DD-RSH-CAM+SOC run on PbCaKRbO4 (P2/m) finished: calculated E_gap = 3.62 eV